Computed values

r2SCAN+rVV10 run on Si(110) surface with each topmost Si atom bonded to one H atom, etch step (*Si)(*SiH)2Si• + CF4(g) → (*Si)(*SiH)2SiF + CF3(g) (the dangling bond taking F from CF4), simulation box with 1.25 nm² in-plane area (remark: its k-points omit Γ, so the gap may be too wide) finished: calculated gap of the thin slab with its surface states (before the step) = 1.21 eV, calculated gap of the thin slab with its surface states (at the transition state) = 1.03 eV, calculated gap of the thin slab with its surface states (after the step, with any gaseous product gone) = 2.08 eV
HSE06-D3(BJ)//r2SCAN+rVV10 run on SiO2(0001) (α-quartz, 9.7 geminal SiOH/nm²), etch step (*O)SiF3 + FNO(g) → *ONO + SiF4(g) (FNO breaking the last Si-O back bond; once the site has reacted with 1 HF), simulation box with 1.44 nm² in-plane area finished: calculated gap of the thin slab with its surface states (before the step) = 7.45 eV, highest occupied level of the slab (before the step, relative to vacuum) = -9.12 eV, lowest unoccupied level of the slab (before the step, relative to vacuum) = -1.67 eV, calculated gap of the thin slab with its surface states (after the step, with any gaseous product gone) = 5.03 eV, highest occupied level of the slab (after the step, with any gaseous product gone, relative to vacuum) = -8.66 eV, lowest unoccupied level of the slab (after the step, with any gaseous product gone, relative to vacuum) = -3.62 eV
r2SCAN+rVV10 run on β-Si3N4(0001) with respective NH2 and NH surface densities of 6.0 and 6.0 nm⁻², reaction N-H* + N-Ti(NMe2)3* → (N)2Ti(NMe2)2* + HNMe2 (later ligand exchange; following N-H* + Ti(NMe2)4 → N-Ti(NMe2)3* + HNMe2; the grafted Ti is bonded to one NH of the surface), simulation box cross-sectional area: 1.50 nm2 finished: calculated gap of the thin slab with its surface states (before the step) = 2.84 eV, calculated gap of the thin slab with its surface states (at the transition state) = 2.48 eV
HSE06-D3(BJ)//r2SCAN+rVV10 run on hydroxylated MgO(111), with 13.1 bridging OH per nm², reaction O-H* + Si2Cl6 → O-Si(SiCl3)Cl2* + HCl (first ligand exchange; SiCl3 = trichlorosilyl), 0.91 nm² cell finished: calculated gap of the thin slab with its surface states (before the step) = 3.84 eV, highest occupied level of the slab (before the step, relative to vacuum) = -4.51 eV, lowest unoccupied level of the slab (before the step, relative to vacuum) = -0.67 eV, calculated gap of the thin slab with its surface states (after the step, with any gaseous product gone) = 3.83 eV, highest occupied level of the slab (after the step, with any gaseous product gone, relative to vacuum) = -6.14 eV, lowest unoccupied level of the slab (after the step, with any gaseous product gone, relative to vacuum) = -2.31 eV
HSE06-D3(BJ)//r2SCAN+rVV10 run on clean amorphous Al2O3 surface, etch step SF4(g) → F (on 1 Al) + SF3 (on 1 O) (SF4 breaking its S-F bond), simulation box with 1.11 nm² in-plane area (remark: one patch of a glass that a learned potential made) finished: calculated gap of the thin slab with its surface states (before the step) = 5.36 eV, highest occupied level of the slab (before the step, relative to vacuum) = -8.05 eV, lowest unoccupied level of the slab (before the step, relative to vacuum) = -2.69 eV, calculated gap of the thin slab with its surface states (with the products adsorbed) = 5.45 eV
HSE06-D3(BJ)//r2SCAN+rVV10 run on Ge(100)-2×1 with the dangling bond of every dimer atom saturated by one H, etch step (*Ge)GeBr3 → *GeBr + GeBr2(g) (GeBr2 leaving; once the site has reacted with 2 HBr), simulation box with 1.28 nm² in-plane area (remark: its k-points omit Γ, so the gap may be too wide; may include the relief of strain in an etched pit) finished: calculated gap of the thin slab with its surface states (after the step, with any gaseous product gone) = 1.86 eV, highest occupied level of the slab (after the step, with any gaseous product gone, relative to vacuum) = -5.33 eV, lowest unoccupied level of the slab (after the step, with any gaseous product gone, relative to vacuum) = -3.47 eV
HSE06-D3(BJ)//r2SCAN+rVV10 run on hydroxylated monoclinic HfO2(-111), with 2.3 terminal OH and 2.3 bridging OH per nm², reaction O-SiH(NMe2)2* + H2O → O-SiH(NMe2)(OH)* + HNMe2 (co-reactant's ligand exchange; following O-H* + SiH(NMe2)3 → O-SiH(NMe2)2* + HNMe2; the grafted Si is bonded to one O of the surface), 1.31 nm² cell finished: calculated gap of the thin slab with its surface states (before the step) = 4.57 eV, highest occupied level of the slab (before the step, relative to vacuum) = -5.86 eV, lowest unoccupied level of the slab (before the step, relative to vacuum) = -1.28 eV, calculated gap of the thin slab with its surface states (at the transition state) = 4.93 eV, calculated gap of the thin slab with its surface states (after the step, with any gaseous product gone) = 5.49 eV, highest occupied level of the slab (after the step, with any gaseous product gone, relative to vacuum) = -7.03 eV
HSE06-D3(BJ)//r2SCAN+rVV10 run on (001)-oriented silicon strained −1.5% in plane, with its 2×1 surface capped by hydrogen, neutral In atom on Si's site, simulation box cross-sectional area: 2.29 nm2 (remark: its electronic state is in doubt; its k-points omit Γ, so the gap may be too wide) finished: calculated gap of the thin slab with its surface states (with In in the fourth atomic layer (between the dimer rows)) = 0.31 eV, highest occupied level of the slab (with In in the fourth atomic layer (between the dimer rows), relative to vacuum) = -5.08 eV, lowest unoccupied level of the slab (with In in the fourth atomic layer (between the dimer rows), relative to vacuum) = -4.78 eV, calculated gap of the thin slab with its surface states (with In in the fourth atomic layer (under a dimer row)) = 0.28 eV, highest occupied level of the slab (with In in the fourth atomic layer (under a dimer row), relative to vacuum) = -5.07 eV, lowest unoccupied level of the slab (with In in the fourth atomic layer (under a dimer row), relative to vacuum) = -4.79 eV
r2SCAN+rVV10 run on (10-10) surface of GaN with one NH2 group on each outermost gallium atom and one hydrogen atom on each outermost nitrogen atom, reaction NH2* + MeOH → OMe* + NH3 (surface group's replacement), simulation box cross-sectional area: 0.99 nm2 finished: calculated gap of the thin slab with its surface states (before the step) = 2.56 eV, calculated gap of the thin slab with its surface states (at the transition state) = 2.55 eV, calculated gap of the thin slab with its surface states (after the step, with any gaseous product gone) = 2.56 eV
HSE06-D3(BJ)//r2SCAN+rVV10 run on pristine GaP(110), etch step *GaCl + Cl2(g) → *GaCl-Cl + Cl (on 1 P), where Cl is shared with Ga (Cl2 splitting its Cl-Cl bond; once the site has reacted with 1 Cl2), simulation box with 1.25 nm² in-plane area (remark: its k-points omit Γ, so the gap may be too wide; the molecule first splits at other atoms; the saddle covers only a later part of the step) finished: calculated gap of the thin slab with its surface states (at the transition state) = 2.23 eV
HSE06-D3(BJ)//r2SCAN+rVV10 run on otherwise hydrogen-terminated Si(110) surface, reaction Ge2H5* + H* → GeH2* + GeH4(g) (elimination from an adsorbed fragment; the group's GeH3 leaves with the other site's H, and its Ge atom bonds to that site) at two bonded surface atoms (Ge-Ge2H5 and Ge-H), simulation box cross-sectional area: 1.25 nm2 (remark: its k-points omit Γ, so the gap may be too wide) finished: calculated gap of the thin slab with its surface states (before the step) = 2.48 eV, highest occupied level of the slab (before the step, relative to vacuum) = -5.54 eV, lowest unoccupied level of the slab (before the step, relative to vacuum) = -3.06 eV, calculated gap of the thin slab with its surface states (after the step, with any gaseous product gone) = 2.17 eV, highest occupied level of the slab (after the step, with any gaseous product gone, relative to vacuum) = -5.16 eV, lowest unoccupied level of the slab (after the step, with any gaseous product gone, relative to vacuum) = -2.99 eV
HSE06-D3(BJ)//r2SCAN+rVV10 run on slab of AlN(10-10) with one NH2 adsorbed at each top-layer Al site and one H at each top-layer N site, etch step *Al + *NH2 + HCl(g) → *Al-Cl + NH3(g) (HCl turning NH2 into NH3; once the site has reacted with 1 HCl), simulation box with 0.93 nm² in-plane area (remark: includes the relief of any strain from the step before) finished: calculated gap of the thin slab with its surface states (after the step, with any gaseous product gone) = 4.51 eV, highest occupied level of the slab (after the step, with any gaseous product gone, relative to vacuum) = -6.24 eV, lowest unoccupied level of the slab (after the step, with any gaseous product gone, relative to vacuum) = -1.74 eV
HSE06-D3(BJ)//r2SCAN+rVV10 run on pristine In0.5Ga0.5As(110), etch step *AsH + HF(g) → F (on 1 In) + *AsH-H (HF splitting its H-F bond; once the site has reacted with 1 HF), simulation box with 1.46 nm² in-plane area (remark: its k-points omit Γ, so the gap may be too wide; the alloy is an ordered stand-in) finished: calculated gap of the thin slab with its surface states (before the step) = 2.02 eV, highest occupied level of the slab (before the step, relative to vacuum) = -5.78 eV, lowest unoccupied level of the slab (before the step, relative to vacuum) = -3.77 eV, calculated gap of the thin slab with its surface states (with the products adsorbed) = 2.01 eV
HSE06-D3(BJ)//r2SCAN+rVV10 run on pristine GaAs(110), etch step NF3(g) → F (on 1 Ga) + NF2 (on 1 As) (NF3 breaking its N-F bond), simulation box with 1.35 nm² in-plane area (remark: its k-points omit Γ, so the gap may be too wide) finished: calculated gap of the thin slab with its surface states (before the step) = 2.03 eV, highest occupied level of the slab (before the step, relative to vacuum) = -5.70 eV, lowest unoccupied level of the slab (before the step, relative to vacuum) = -3.67 eV, calculated gap of the thin slab with its surface states (at the transition state) = 1.78 eV, calculated gap of the thin slab with its surface states (with the products adsorbed) = 2.01 eV
HSE06-D3(BJ)//r2SCAN+rVV10 run on H-covered Si(001)-2×1, neutral Sb atom on Si's site, 2.36 nm² cell (remark: its k-points omit Γ, so the gap may be too wide) finished: calculated gap of the thin slab with its surface states (with Sb in the top atomic layer, without that site's H) = 1.78 eV, highest occupied level of the slab (with Sb in the top atomic layer, without that site's H, relative to vacuum) = -5.26 eV, lowest unoccupied level of the slab (with Sb in the top atomic layer, without that site's H, relative to vacuum) = -3.48 eV
HSE06-D3(BJ)//r2SCAN+rVV10 run on clean AlAs(110) surface, reaction NH3(g) → NH2* + H* (dissociative adsorption; NH2 goes to the Al atom and H to the As atom) at two bonded surface atoms (bare Al and bare As), simulation box cross-sectional area: 1.36 nm2 (remark: its k-points omit Γ, so the gap may be too wide) finished: calculated gap of the thin slab with its surface states (before the step) = 2.20 eV, highest occupied level of the slab (before the step, relative to vacuum) = -6.00 eV, lowest unoccupied level of the slab (before the step, relative to vacuum) = -3.80 eV, calculated gap of the thin slab with its surface states (at the transition state) = 2.27 eV, calculated gap of the thin slab with its surface states (with the products adsorbed) = 2.30 eV
HSE06-D3(BJ)//r2SCAN+rVV10 run on a-Si2N2O slab carrying 1.7 NH2, 3.4 OH and 3.4 NH per nm² of surface, etch step (*N)(*O)2SiF + HF(g) → (*N)(*O)SiF2 + *OH (HF breaking the Si-O back bond, with a neighbouring group of the surface as the proton's relay), at the Si initially bonded to F (1.59 Å), O (1.62 Å), O (1.62 Å) and N (1.70 Å), breaking its 1.62 Å bond, 1.18 nm² cell (remark: its edge-sharing tetrahedra may be unusually reactive; one patch of a glass that a learned potential made; one site of one small amorphous model; the surface is metastable, as it has a lower form) finished: calculated gap of the thin slab with its surface states (with the products adsorbed) = 5.28 eV
HSE06-D3(BJ)//r2SCAN+rVV10 run on amorphous InGaZnO4 with 6.9 × 10¹⁴ OH groups/cm², reaction OH* + HCOOH → O2CH* + H2O (surface group's replacement), simulation box cross-sectional area: 1.16 nm2 (remark: one patch of a glass that a learned potential made) finished: calculated gap of the thin slab with its surface states (before the step) = 3.01 eV, highest occupied level of the slab (before the step, relative to vacuum) = -6.69 eV, lowest unoccupied level of the slab (before the step, relative to vacuum) = -3.68 eV, calculated gap of the thin slab with its surface states (after the step, with any gaseous product gone) = 2.96 eV, highest occupied level of the slab (after the step, with any gaseous product gone, relative to vacuum) = -6.49 eV, lowest unoccupied level of the slab (after the step, with any gaseous product gone, relative to vacuum) = -3.53 eV
HSE06-D3(BJ)//r2SCAN+rVV10 run on pristine InAs(110), etch step PF3(g) → F (on 1 In) + PF2 (on 1 As) (PF3 breaking its P-F bond), simulation box with 1.57 nm² in-plane area (remark: its k-points omit Γ, so the gap may be too wide; the saddle may be that of another motion) finished: calculated gap of the thin slab with its surface states (at the transition state) = 2.00 eV
HSE06-D3(BJ)//r2SCAN+rVV10 run on bare bixbyite In2O3(111), etch step CH2F2(g) → CH2F (on 1 O) + F (on 2 In) (CH2F2 breaking its C-F bond), 1.78 nm² cell finished: calculated gap of the thin slab with its surface states (before the step) = 2.35 eV, highest occupied level of the slab (before the step, relative to vacuum) = -7.22 eV, lowest unoccupied level of the slab (before the step, relative to vacuum) = -4.87 eV, calculated gap of the thin slab with its surface states (at the transition state) = 2.37 eV, calculated gap of the thin slab with its surface states (with the products adsorbed) = 2.38 eV
HSE06-D3(BJ)//r2SCAN+rVV10 run on hydroxylated monoclinic-phase ZrO2(001) at 7.5 bridging OH per nm², reaction O-H* + WF6 → O-WF5* + HF (first ligand exchange), simulation box cross-sectional area: 1.07 nm2 finished: calculated gap of the thin slab with its surface states (before the step) = 5.52 eV, highest occupied level of the slab (before the step, relative to vacuum) = -7.86 eV, lowest unoccupied level of the slab (before the step, relative to vacuum) = -2.35 eV, calculated gap of the thin slab with its surface states (at the transition state) = 4.10 eV, calculated gap of the thin slab with its surface states (after the step, with any gaseous product gone) = 4.57 eV, highest occupied level of the slab (after the step, with any gaseous product gone, relative to vacuum) = -8.81 eV